Relaxed structures from a DFT study of the reaction N2H4* → 2 NH2* on Mo(110) precovered with 4.5 N(CH3)2 per nm²

They can include metastable forms and reference structures, such as a clean host or a free molecule. Learned potentials proposed many of the starting structures, and made any amorphous part.

A slab (C10H30Mo64N5), relaxed in rev-vdW-DF2 with the first 32 atoms held:
109
Lattice="10.9074 0 0 -3.6358 10.2836 0 0 0 25" pbc="T T F"
Mo 0 0 6
Mo 2.727 0 6
Mo 5.454 0 6
Mo 8.181 0 6
Mo -0.909 2.571 6
Mo 1.818 2.571 6
Mo 4.545 2.571 6
Mo 7.272 2.571 6
Mo -1.818 5.142 6
Mo 0.909 5.142 6
Mo 3.636 5.142 6
Mo 6.363 5.142 6
Mo -2.727 7.713 6
Mo 0 7.713 6
Mo 2.727 7.713 6
Mo 5.454 7.713 6
Mo 0.909 1.285 8.226
Mo 3.636 1.285 8.226
Mo 6.363 1.285 8.226
Mo 9.089 1.285 8.226
Mo 0 3.856 8.226
Mo 2.727 3.856 8.226
Mo 5.454 3.856 8.226
Mo 8.181 3.856 8.226
Mo -0.909 6.427 8.226
Mo 1.818 6.427 8.226
Mo 4.545 6.427 8.226
Mo 7.272 6.427 8.226
Mo -1.818 8.998 8.226
Mo 0.909 8.998 8.226
Mo 3.636 8.998 8.226
Mo 6.363 8.998 8.226
Mo 7.266 2.589 10.447
Mo 9.99 2.576 10.448
Mo 5.435 7.723 10.442
Mo 1.838 10.273 10.446
Mo 4.559 10.275 10.437
Mo 1.794 2.586 10.467
Mo 4.518 2.599 10.481
Mo -1.805 5.13 10.455
Mo 0.938 5.111 10.482
Mo 3.655 5.125 10.456
Mo 6.378 5.133 10.453
Mo -0.035 7.749 10.483
Mo 2.692 7.742 10.47
Mo 8.164 7.73 10.477
Mo -0.873 10.246 10.492
Mo -3.61 10.255 10.472
Mo 0.935 1.275 12.533
Mo 3.635 1.265 12.54
Mo 6.354 1.305 12.529
Mo 9.094 1.309 12.535
Mo 1.81 6.444 12.531
Mo 4.515 6.433 12.52
Mo 7.29 6.392 12.536
Mo 8.201 3.851 12.611
Mo -0.892 6.414 12.553
Mo 5.47 3.815 12.683
Mo -0.005 3.905 12.703
Mo 3.652 8.968 12.671
Mo 6.312 9.018 12.655
Mo 2.744 3.861 12.897
Mo -1.894 9.01 12.931
Mo 0.917 9.012 12.935
N 1.201 3.713 14.509
N 4.321 4.056 14.506
N 7.314 8.812 14.538
N 2.581 9.272 14.524
H 6.247 1.172 14.62
H 4.422 6.221 14.642
N -0.506 8.842 14.605
H 1.213 1.573 14.697
H 7.618 6.672 14.714
H -0.749 6.71 14.806
H 10.337 0.514 14.993
H 1.29 5.764 14.986
H 3.12 0.616 15.071
H 4.325 2.018 15.052
H 2.58 7.251 15.146
C 6.47 0.256 15.217
C 1.039 2.493 15.297
C 4.516 5.295 15.255
C 7.181 7.544 15.26
C -0.521 7.615 15.407
H 7.522 0.331 15.545
C 4.481 2.998 15.511
C 1.091 4.804 15.48
H 6.122 7.343 15.487
C 2.816 8.242 15.546
C 6.838 9.83 15.492
C -0.525 9.932 15.585
H 0.025 2.444 15.735
H 5.52 5.304 15.72
H 5.5 3.02 15.948
H 0.075 4.846 15.921
H 0.442 7.444 15.91
H 3.875 8.24 15.875
H 5.858 9.527 15.908
H 5.824 0.369 16.112
H 1.777 2.438 16.122
H 3.762 5.414 16.059
H 7.721 7.563 16.228
H -1.292 7.675 16.194
H -1.432 9.886 16.215
H 3.759 3.131 16.342
H 1.813 4.667 16.309
H 0.347 9.871 16.262
H -3.377 9.953 16.349
H 2.198 8.432 16.448
